Calculated properties

* TiAl2 (space group I41/amd), (116) surface: r²SCAN E_surf 1.63 J/m2
* BiSbSe3 (space group Pnma), (100) surface: r²SCAN+rVV10 E_surf 0.23 J/m2
* Hf4AlSi (space group I422), (103) surface: r²SCAN+rVV10 E_surf 2.59 J/m2
* CaIn2P2(21-30) (space group P63/mmc): r²SCAN+rVV10 E_surf 0.99 J/m2
* Au6Ca2Si(100) (space group Fm-3m): r²SCAN E_surf 0.76 J/m2
* Cu2GeMgTe4(101) (space group I-4): r²SCAN E_surf 0.39 J/m2
* HfNTi3(100) (space group Pm): r²SCAN E_surf 2.06 J/m2
* GeIrSc(20-21) (space group P-62m): r²SCAN E_surf 1.79 J/m2